Within DFT-PBEsol, AlB2-type BaGa2 is found to have a density of states within about 0.4 eV of the Fermi energy of 0.632 states/eV per atom. The (100) face of SrCaTi2O6 (space group I-42m, No. 121) (8.1 Å film) was studied in DFT-r2SCAN, where its conduction band minimum below the vacuum level equals 3.56 eV. Within DFT-HSE06, a neutral Zr monovacancy (V_Zr) in ZrPdSi (space group Pnma, No. 62) (24-atom cell, from the pure elements) (remark: doubtful: it includes the strain energy of another functional's geometry) is found to have a ΔE_f of 4.82 eV. Within DFT-PBEsol, a neutral Mn antisite on the W site (Mn_W) in MnWO4 (space group P-1, No. 2) (36-atom cell, from the pure elements) is found to have a ΔE_f of 1.44 eV. Hf4CoZn (space group P4/mmm, No. 123) was studied in DFT-r2SCAN, where its net spin moment equals 0.14 μ_B/atom. Within DFT (LDA), a vanadium substitutional on Mn in TaMn4Rh (space group F-43m, No. 216) (1 in 16) (remark: doubtful: it includes the strain energy of another functional's geometry) is found to have a ΔE_sub of -0.01 eV. Within rev-vdW-DF2, a freestanding sheet of HfZr2S6 (space group P-31m, No. 162) (1 layer) is found to have a conduction band minimum below the vacuum level of 5.42 eV. Within DFT-r2SCAN, BeCdSe2 (space group Pna21, No. 33) is found to have a harmonic mean of the directional hole effective masses of 0.423 m0. Y4Zn3Ga (space group R-3m, No. 166) was studied in PET-OMat-S (machine-learned potential), where its formation enthalpy equals -0.44 eV per atom. Within DFT-HSE06, a P substitutional on Al (P_Al) (site 2 of 2) in SrAl4O7 (space group C2/c, No. 15) (1 in 16) is found to have a theoretical largest gap near E_F of 3.985 eV and a theoretical E_gap (HOMO-LUMO) of 3.985 eV. Measurements on SrAl4O7 (C2/c) find an optical gap of 5.11 eV (powder, doped with 15% Dy3+, combustion synthesis, UV absorption). Within DFT-r2SCAN, a Cu substitutional on Cr (Cu_Cr) in Cr3Si (space group Pm-3n, No. 223) (1 in 24) is found to have a density of states within about 0.4 eV of the Fermi energy of 0.697 states/eV per atom. Sn2S3Se (space group C2, No. 5) was studied in DFT-r2SCAN, where its theoretical largest gap near E_F equals 2.137 eV and its theoretical E_gap (HOMO-LUMO) equals 2.137 eV.